DFT results

trigonal W2CO (P3m1), (11-20) face, film thickness 8.8 Å / DFT (r2SCAN) (remark: doubtful: it includes the strain energy of another functional's geometry) / surface energy: 0.62 J/m2
orthorhombic AuSn2Sb2 (Aea2), (100) face, film thickness 13.1 Å / PBE+D3(BJ) (remark: doubtful: it includes the strain energy of another functional's geometry) / surface energy: 0.48 J/m2
rhombohedral FePd (R-3m), (11-20) face, film thickness 5.3 Å / MEAM (force field) / surface energy: 2.01 J/m2
bcc Ta, (110) face, film thickness 11.7 Å / EAM (force field) / surface energy: 1.97 J/m2 [experiment: Ta (bcc, Im-3m): mean surface energy = 2.9 J/m² (value for 0 K)]
rhombohedral In2Ga2AlSb5 (R3m), (11-20) face, film thickness 4.5 Å / revTPSS (remark: doubtful: it includes the strain energy of another functional's geometry) / surface energy: 0.36 J/m2
ilmenite-type ZnTiO3, (0001) face, film thickness 4.7 Å / TPSS (remark: doubtful: it includes the strain energy of another functional's geometry) / surface energy: 0.57 J/m2
B8 MgTe, (10-10) face, film thickness 14.5 Å / DFT (PBE) (remark: doubtful: it includes the strain energy of another functional's geometry) / surface energy: 0.40 J/m2
orthorhombic SnPtTe4 (Imma), (110) face, film thickness 8.5 Å / DFT (PBEsol) / surface energy: 0.32 J/m2
wurtzite CuCl (P63mc), (10-10) face, film thickness 9.9 Å / PET-MAD-S 1.6 (machine-learned potential) / surface energy: -0.04 J/m2
cubic MoO2 (Fd-3m), (001) face, film thickness 8.1 Å / SevenNet-l3i5 (machine-learned potential) / surface energy: 0.77 J/m2
B2 FeRh, (110) face, film thickness 4.3 Å / DFT (PBE) / surface energy: 1.87 J/m2
C54 TiGe2, (100) face, film thickness 5.1 Å / PET-MAD-S 1.6 (machine-learned potential) / surface energy: 1.10 J/m2
orthorhombic TiPtSi2 (Pmn21), (100) face, film thickness 4.0 Å / PET-OMAD-S (machine-learned potential) / surface energy: 1.37 J/m2
CuPt-ordered InAlP2 (R3m), (11-20) face, film thickness 4.0 Å / DFT (PBE) / surface energy: 0.55 J/m2
Li2HCl (R-3m), (11-20) surface, 15.0 Å film / PW91 (remark: doubtful: it includes the strain energy of another functional's geometry) / surface energy: 0.19 J/m2
trigonal Tl2TiF6 (P-3m1), (11-20) face, film thickness 8.8 Å / DFT (r2SCAN) (remark: doubtful: it includes the strain energy of another functional's geometry) / surface energy: 0.23 J/m2
hexagonal CoPd (P-6m2), (11-20) face, film thickness 7.9 Å / MACE-MPA-0 (machine-learned potential) / surface energy: 1.59 J/m2
Nb3Mo4 (C2/m), (001) surface, 7.1 Å film / DFT (PBE) / surface energy: 2.91 J/m2
PdNiBi2 (P-3m1), (11-20) surface, 8.5 Å film / MACE-MPA-0 (machine-learned potential) / surface energy: 0.67 J/m2
orthorhombic Pb2ZrTiO6 (Amm2), (010) face, film thickness 16.0 Å / MACE-MPA-0 (machine-learned potential) / surface energy: 0.63 J/m2
monoclinic BeHgZnTe3 (Cm), (010) face, film thickness 6.4 Å / DFT (r2SCAN) / surface energy: 0.28 J/m2
D024 TiNi3, (0001) face, film thickness 10.3 Å / MEAM (force field) / surface energy: 2.10 J/m2
orthorhombic Pt2GeSi (Pmc21), (010) face, film thickness 12.2 Å / PET-OMAD-S (machine-learned potential) / surface energy: 1.87 J/m2
Sr2CuO3 (Immm), (001) surface, 19.0 Å film / PET-MAD-S 1.6 (machine-learned potential) / surface energy: 0.64 J/m2